reaction 3 Mo(PF3)6(g) + 2 SiH2Cl2(g) → Mo3Si(s) + SiCl4(g) + 18 PF3(g) + 2 H2(g)
functional: optB88-vdW//rev-vdW-DF2
remark: this method missed its lab check, putting depositions too far uphill
electronic reaction energy: 8.31 eV
reaction free energy with each gas at 1 bar (200 °C): -5.24 eV
reaction free energy with each gas at 1 bar (300 °C): -7.77 eV
reaction free energy with each gas at 1 bar (400 °C): -10.26 eV

the reaction Ni(PF3)4(g) + 2 SiH3CH3(g) → NiSi2(s) + 4 PF3(g) + 2 H2(g) + 2 CH4(g)
functional: r²SCAN+rVV10//rev-vdW-DF2
remark: this method missed its lab check, putting depositions too far uphill
electronic reaction energy: 0.70 eV
reaction free energy with each gas at 1 bar (200 °C): -2.66 eV
reaction free energy with each gas at 1 bar (300 °C): -3.31 eV
reaction free energy with each gas at 1 bar (400 °C): -3.95 eV

the reaction Ru(CH2CHCHCH2)(CO)3(g) + 3/4 CH3CH2OH(g) → Ru(s) + 1/4 CH2CHCHCH2(g) + 3/4 CH3CHO(g) + 3 CH2CO(g)
functional: optB88-vdW//rev-vdW-DF2
remark: this method missed its lab check, putting depositions too far uphill
electronic reaction energy: 3.23 eV
reaction free energy with each gas at 1 bar (200 °C): 1.17 eV
reaction free energy with each gas at 1 bar (300 °C): 0.80 eV
reaction free energy with each gas at 1 bar (400 °C): 0.43 eV

the reaction Mo((CH3)3CN)2(N(CH3)2)2(g) + 4 SiH3Cl(g) → MoSi2(s) + (CH3)3CNH2(g) + CH3C(CH2)CH3(g) + 2 CH3NCH2(g) + 2 SiCl2(g) + 5 H2(g) + NH3(g)
functional: rev-vdW-DF2
remark: this method missed its lab check, putting depositions too far uphill
electronic reaction energy: 2.40 eV
reaction free energy with each gas at 1 bar (200 °C): -2.41 eV
reaction free energy with each gas at 1 bar (300 °C): -3.34 eV
reaction free energy with each gas at 1 bar (400 °C): -4.28 eV

reaction RhCl(PF3)2(g) + 1/3 Al(CH3)3(g) → Rh(s) + 1/3 AlCl3(g) + 2 PF3(g) + 1/2 C2H6(g)
functional: optB88-vdW//rev-vdW-DF2
remark: this method missed its lab check, putting depositions too far uphill
electronic reaction energy: -1.41 eV
reaction free energy with each gas at 1 bar (200 °C): -2.39 eV
reaction free energy with each gas at 1 bar (300 °C): -2.58 eV
reaction free energy with each gas at 1 bar (400 °C): -2.76 eV

reaction Ir(acac)(CO)2(g) + 19/4 O2(g) → Ir(s) + 3 CO2(g) + 4 CO(g) + 7/2 H2O(g), acac: acetylacetonate
functional: RPBE//rev-vdW-DF2
remark: this method missed its lab check, putting depositions too far uphill
electronic reaction energy: -15.87 eV
reaction free energy with each gas at 1 bar (200 °C): -19.33 eV
reaction free energy with each gas at 1 bar (300 °C): -20.01 eV
reaction free energy with each gas at 1 bar (400 °C): -20.68 eV

reaction Mo((CH3)3CN)2(N(CH3)2)2(g) → Mo(s) + (CH3)3CNH2(g) + CH3C(CH2)CH3(g) + 2 CH3NCH2(g) + 1/2 H2(g) + 1/2 N2(g)
functional: optB88-vdW//rev-vdW-DF2
remark: this method missed its lab check, putting depositions too far uphill
electronic reaction energy: 2.62 eV
reaction free energy with each gas at 1 bar (200 °C): -0.66 eV
reaction free energy with each gas at 1 bar (300 °C): -1.26 eV
reaction free energy with each gas at 1 bar (400 °C): -1.87 eV

reaction 5/6 TaSi2(s) + Ta(CH3)3Cl2(g) → 7/6 SiC(s) + 11/6 TaC(s) + 1/2 SiCl4(g) + 9/2 H2(g)
functional: rev-vdW-DF2
remark: this method missed its lab check, putting depositions too far uphill
electronic reaction energy: -1.32 eV
reaction free energy with each gas at 1 bar (200 °C): -3.94 eV
reaction free energy with each gas at 1 bar (300 °C): -4.31 eV
reaction free energy with each gas at 1 bar (400 °C): -4.69 eV